First-principles data

Compound  Space group  System  Functional  Remark  Result
GdPdBi  -  thin film exposing the (110) face, ca. 12 Å thick  DFT (PBEsol)  -  density of states N(E) averaged over approximately E<sub>F</sub> ± 0.2 eV 0.498 states/eV per atom; spin polarisation near the Fermi level -65.25 %; maximum local spin moment 6.938 Bohr magnetons
Ta3Sn  Pm-3n  Ni substituting for Sn, 1 in 8  DFT (PBEsol)  -  substitution energy E<sub>sub</sub> 0.9 eV
Ti3Co2IrRh3Al3  Imm2  -  DFT (r2SCAN)  -  transverse acoustic velocity v<sub>T</sub> in polycrystalline form 3.392 km s⁻¹; θ<sub>D</sub>^el 474.1 K
ZnCu₂GeS₂Te₂  #42  neutral missing Ge atom (v_Ge), 32-atom cell, from the pure elements  hybrid DFT (HSE06)  doubtful: it includes the strain energy of another functional's geometry  E<sub>f</sub> 2.7 eV
Fe<sub>6</sub>CoPt  P4/mmm  -  DFT (LDA)  -  net spin moment 2.3 Bohr magnetons per atom
Ba<sub>2</sub>CuAuO<sub>4</sub>  P4/mmm  neutral Cu self-interstitial, 32-atom supercell, referenced to the pure elements  DFT (r2SCAN)  -  E<sub>f</sub> -0.5 eV
WAlO<sub>4</sub>  Cmmm  Sc on the W site, sublattice concentration 1/4  DFT (r2SCAN)  doubtful: the average over energy may be far from the value at the Fermi level itself, and can even change the other way  density of states N(E) averaged over approximately E<sub>F</sub> ± 0.4 eV 0.120 states/eV per atom
BaSrSiO4  P21/m  neutral Sr interstitial, 56-atom cell  TASK  -  calculated largest energy gap near the Fermi level 5.949 eV; calculated occupied-unoccupied gap 0.761 eV
SnSi<sub>6</sub>C  Cm  (010) slab, t<sub>film</sub> = 3.6 Å  TM  doubtful: it includes the strain energy of another functional's geometry  specific surface energy 1.0 J/m^2
W<sub>3</sub>Ru  Pm-3n  vanadium on the W site, sublattice concentration 1/24  DFT (LDA)  doubtful: it includes the strain energy of another functional's geometry  substitution energy E<sub>sub</sub> -0.5 eV
AgCu<sub>2</sub>I<sub>2</sub>Br<sub>2</sub>  Cmm2  -  optB86b-vdW  -  density of states N(E) averaged over approximately E<sub>F</sub> ± 0.4 eV 0.813 states/eV per atom
La<sub>3</sub>InO  R-3m  -  DFT (r2SCAN)  -  density of states N(E) averaged over approximately E<sub>F</sub> ± 0.4 eV 0.678 states/eV per atom
MnFe<sub>2</sub>Ge  I4/mmm  -  PET-OMat-S (machine-learned potential)  -  atomic volume 11 Å³ per atom
HfCo<sub>6</sub>Ga<sub>5</sub>  Cmmm  (010) slab, t<sub>film</sub> = 18.3 Å  DFT (r2SCAN)  -  specific surface energy 1.5 J/m^2
Nb<sub>4</sub>VMn<sub>5</sub>  P4/mmm  (110) slab, t<sub>film</sub> = 4.2 Å  DFT (PBEsol)  doubtful  net spin moment 0.5 Bohr magnetons per atom
VPd2Zn  P4/mmm  -  DFT (PBEsol)  without LO-TO splitting  ω<sub>max</sub>(Γ) 274 cm⁻¹